{"compound": "Ag3MnF6", "space_group": "R-3", "method": "r2SCAN", "largest spin moment on one atom [μB]": 4.050}
{"compound": "BaTiO3", "space_group": "Pm-3m, #221", "system": "in the unit cell of SrTiO3", "method": "PBEsol", "electron effective mass [electron masses]": 0.53, "measured": "unstrained BaTiO3 (P4mm): electron mass = 6.5 m_e"}
{"compound": "W3MoS8", "space_group": "Imm2, #44", "method": "rev-vdW-DF2", "remark": "doubtful", "electron effective mass [electron masses]": 0.54}
{"compound": "Mg2Cd3Te5", "space_group": "R3m, #160", "system": "uniaxially strained by -1% along [0001]", "method": "PBEsol", "hole mass (harmonic mean over directions) [m_e]": 0.243, "energy relative to the unstrained cell [meV/atom]": 0.545, "uniaxial stress, positive in tension [GPa]": -0.462}